Computed values

Q: What does r²SCAN+rVV10//rev-vdW-DF2 give for Si2Cl6* → 2 SiCl3* on Si-terminated NbSi2(10-12) with 6.5 CH3/nm² preadsorbed (surface cell area 1.53 nm²) (remark: the same calculation in rev-vdW-DF2 missed its lab check on clean surfaces' barriers; the surface itself rearranges; the layer rearranges into a higher form than its reference, and a lower one may exist; may include a further rebuilding of the surface; the clean surface's value is doubtful; further bonds break past the saddle; it binds differently on the clean surface)?
A: The change in transition-state energy from the clean surface, with both energies relative to the gas is 1.87 eV.

Task: estimate the DFT (r2SCAN) result for a Zn atom (bonded to 5 O at 1.91 to 2.48 Å) in amorphous Ga-Zn oxide (Ga:Zn = 1:2) (defect-free, quenched sample 4) (remark: such values missed their lab check; a learned potential made the glass).
Answer: electric quadrupole interaction constant C_Q(⁶⁷Zn) 33.8 MHz and EFG asymmetry parameter η 0.89

Q: What does hybrid DFT (HSE06) give for wz-AlN:In,La with 16.7% In and 16.7% La as percentages of all cation sites (stress-free, Al32In8La8N48 SQS supercell, one configuration, monodomain) (remark: the same calculation in r2SCAN+rVV10 missed its lab check)?
A: The 33 component of the piezoelectric strain tensor d is 6.5 pm/V, the 31 component of the piezoelectric strain tensor d is -3.2 pm/V, the 15 component of the piezoelectric strain tensor d is -6.9 pm/V and the d33,f with in-plane substrate clamping, along c is 4.30 pm/V.

Task: estimate the DD-PBE0 on HSE06 geometries result for the Sc-Zn pair (ScGa–ZnGa) in gallium nitride (GaN) (charge 0, spin 1/2, about Cs symmetry, nucleus: Ga with 4 N at 1.93 to 1.96 Å, 1.95 Å from the atom with the most spin, mean of 2 alike) (remark: the isotropic part lacks core polarization).
Answer: ⁶⁹Ga isotropic hyperfine coupling -80.2 MHz and ⁶⁹Ga anisotropic hyperfine parameter b (A∥ = a + 2b) 1.81 MHz

Task: estimate the RPBE//r²SCAN+rVV10 result for the reaction Hf(OCH3)2* + 2 F* → HfF2(OCH3)2(g) at the added Hf atom (originally bonded to 6 F) on (100) HfF4 with one additional HfF4 unit (1.52 nm² surface cell) (remark: not checked against measurements).
Answer: etch product desorption energy -0.53 eV

Task: estimate the LC-ωPBE-D3(BJ)/SMD//B3LYP-D4 result for the aqueous cleavage of the Si-Br bond of Si(SiH3)3-Br (a cluster model of silicon after a halogen's etch) by acid hydrolysis with H3O⁺ (1 further explicit water, etchant at 1 mol/L, associative path) (remark: this method missed its lab check; no saddle was found, so a constrained structure stands in for it; with so few waters the separated reactants lie too high, so the etchant seems too reactive).
Answer: relative Gibbs energy of TS1 (Si-O formation, 25 °C, separated reactants taken as zero) 85.9 kJ mol⁻¹ and ΔG‡(TS2) with respect to the separated reactants for Si–Br bond scission at 25 °C 122.0 kJ mol⁻¹

Q: What does HISS give for interstitial hydrogen in amorphous indium tin zinc oxide (In:Sn:Zn = 4:1:1) (model 4 (150 atoms/cell), Fermi level at E_C, reservoir ½H2) (remark: a learned potential made the glass; not checked against measurements)?
A: The defect formation energy at the lowest-energy site, q = +1 is -1.07 eV and the lowest formation energy over sites at charge -1, considering only hydride configurations at -1 is 0.80 eV.

Task: estimate the PBE0-D4//rev-vdW-DF2 result for solid Ni(C11H17O2)2 (C11H17O2 has SMILES C=CCCCCC(C(C)=O)=C(C)[O-]) (P2/c molecular crystal with 2 formula units in the primitive unit cell) (remark: the same calculation in rev-vdW-DF2 missed its lab check on differences between like compounds).
Answer: sublimation energy excluding zero-point and thermal contributions 177.4 kJ mol⁻¹, ΔH_sub(298 K) estimated as ΔE_static − 2RT 172.5 kJ mol⁻¹ and D4 dispersion contribution to the static sublimation energy 180.0 kJ mol⁻¹